Task: estimate the LDA result for ordered Hg2SnS2.5Te0.5 (space group P3m1).
Answer: near-Fermi-level density of states (DOS, window half-width ≈ 0.4 eV) 0.256 states/eV per atom

Q: What does PBE give for La3FeAl2O9 (space group P4/mmm) (-3% uniaxial strain along [001])?
A: The near-Fermi-level density of states (DOS, window half-width ≈ 0.4 eV) is 0.213 states/eV per atom, the E_strain is 9.291 meV/atom and the applied uniaxial stress (σ > 0 for tension) is -8.682 GPa.

Q: What does PBE give for MoReS2Se2 (space group Pm)?
A: The near-Fermi-level density of states (DOS, window half-width ≈ 0.4 eV) is 0.183 states/eV per atom.

Q: What does PBEsol give for HfZr2TaN4 (space group P3m1) (-1.5% biaxial strain in the (0001) plane)?
A: The near-Fermi-level density of states (DOS, window half-width ≈ 0.4 eV) is 0.325 states/eV per atom.

Q: What does PBE give for Mg2LaPt9 (space group R-3m)?
A: The near-Fermi-level density of states (DOS, window half-width ≈ 0.4 eV) is 0.634 states/eV per atom.

Q: What does PBE give for TiMoN2 (space group P3m1) (+1.2% biaxial strain in the (0001) plane)?
A: The near-Fermi-level density of states (DOS, window half-width ≈ 0.4 eV) is 0.465 states/eV per atom, the E_strain is 4.492 meV/atom and the mean in-plane stress σ∥ (positive = tensile) is 6.114 GPa.

Q: What does r2SCAN give for ordered Ba0.5Sr0.5Fe2Se3 (space group Amm2) (no spin)?
A: The near-Fermi-level density of states (DOS, window half-width ≈ 0.4 eV) is 0.633 states/eV per atom.

Q: What does optB86b-vdW give for HfVTi2O8 (space group Cmm2) (remark: doubtful: the average over energy may be far from the value at the Fermi level itself, and can even change the other way)?
A: The near-Fermi-level density of states (DOS, window half-width ≈ 0.4 eV) is 0.281 states/eV per atom.

Task: estimate the PBEsol result for Co4B3 (space group C2/c) (at 2.5 GPa) (remark: doubtful: the average over energy may be far from the value at the Fermi level itself, and can even change the other way).
Answer: near-Fermi-level density of states (DOS, window half-width ≈ 0.4 eV) 0.914 states/eV per atom

Task: estimate the PBEsol result for HfZr2NbO8 (space group P-4m2) (-2% biaxial strain in the (110) plane) (remark: doubtful).
Answer: near-Fermi-level density of states (DOS, window half-width ≈ 0.4 eV) 0.249 states/eV per atom

Q: What does GFN1-xTB (tight binding) give for Mo3ReS8 (space group Imm2) (-1.5% biaxial strain in the (010) plane, other dimensions held) (remark: doubtful: it relaxed to a cell whose proportions differ from the given one's by over 8%)?
A: The near-Fermi-level density of states (DOS, window half-width ≈ 0.4 eV) is 0.228 states/eV per atom, the E_strain is 4.764 meV/atom and the mean in-plane stress σ∥ (positive = tensile) is -2.860 GPa.

Task: estimate the vdW-DF-C09 result for Hf3C2N (space group C2/m) (+2.25% biaxial strain in the (010) plane, other dimensions held).
Answer: near-Fermi-level density of states (DOS, window half-width ≈ 0.4 eV) 0.202 states/eV per atom

Task: estimate the PBEsol result for Ta5TiC6 (space group Cmmm) (+0.75% uniaxial strain along [100]) (remark: doubtful).
Answer: near-Fermi-level density of states (DOS, window half-width ≈ 0.4 eV) 0.306 states/eV per atom

Task: estimate the rev-vdW-DF2 result for RePt3SSe7 (space group P3m1).
Answer: near-Fermi-level density of states (DOS, window half-width ≈ 0.4 eV) 0.417 states/eV per atom

Q: What does PBE give for V3Co4NiSi4 (space group Pm) (-2.4% biaxial strain in the (001) plane, other dimensions held)?
A: The near-Fermi-level density of states (DOS, window half-width ≈ 0.4 eV) is 0.901 states/eV per atom, the spin polarisation in the vicinity of the Fermi level is 3.58 %, the highest spin magnetic moment among all atomic sites is 0.613 μB, the E_strain is 20.17 meV/atom and the mean in-plane stress σ∥ (positive = tensile) is -11.94 GPa.

Q: What does PBE give for MgCuO2 (space group Cm)?
A: The near-Fermi-level density of states (DOS, window half-width ≈ 0.4 eV) is 0.596 states/eV per atom, the spin polarisation in the vicinity of the Fermi level is -48.24 % and the highest spin magnetic moment among all atomic sites is 0.545 μB.

Q: What does SCAN give for Y5Pb3 (space group P63/mcm) (+3% biaxial strain in the (10-10) plane)?
A: The near-Fermi-level density of states (DOS, window half-width ≈ 0.4 eV) is 0.607 states/eV per atom.

Task: estimate the RPBE result for HfCo6Ge3Si3 (space group P-6m2) (+1.5% uniaxial strain along [11-20]).
Answer: near-Fermi-level density of states (DOS, window half-width ≈ 0.4 eV) 0.685 states/eV per atom

Q: What does rev-vdW-DF2 give for WTaS4 (space group P-3m1)?
A: The near-Fermi-level density of states (DOS, window half-width ≈ 0.4 eV) is 0.318 states/eV per atom.

Q: What does PBEsol give for Fe3Ni3O8 (space group Imm2) (-0.8% uniaxial strain along [001]) (remark: doubtful)?
A: The near-Fermi-level density of states (DOS, window half-width ≈ 0.4 eV) is 0.575 states/eV per atom, the spin polarisation in the vicinity of the Fermi level is -85.80 %, the highest spin magnetic moment among all atomic sites is 3.113 μB, the E_strain is 0.233 meV/atom and the applied uniaxial stress (σ > 0 for tension) is -1.177 GPa.

Q: What does PBE give for MnFe2Ni3 (space group Pmma) (-0.75% uniaxial strain along [001])?
A: The near-Fermi-level density of states (DOS, window half-width ≈ 0.4 eV) is 0.981 states/eV per atom, the spin polarisation in the vicinity of the Fermi level is -25.41 %, the highest spin magnetic moment among all atomic sites is 3.083 μB, the E_strain is -0.413 meV/atom and the applied uniaxial stress (σ > 0 for tension) is 0.655 GPa.

Task: estimate the r2SCAN+rVV10 result for TaW2ReS8 (space group Pmm2).
Answer: near-Fermi-level density of states (DOS, window half-width ≈ 0.4 eV) 0.329 states/eV per atom

Q: What does LDA give for TaNb5N6 (space group P-62m) (+0.8% biaxial strain in the (0001) plane)?
A: The near-Fermi-level density of states (DOS, window half-width ≈ 0.4 eV) is 0.220 states/eV per atom, the E_strain is 2.964 meV/atom and the mean in-plane stress σ∥ (positive = tensile) is 5.827 GPa.

Task: estimate the revTPSS result for AuIn (space group P3m1).
Answer: near-Fermi-level density of states (DOS, window half-width ≈ 0.4 eV) 0.342 states/eV per atom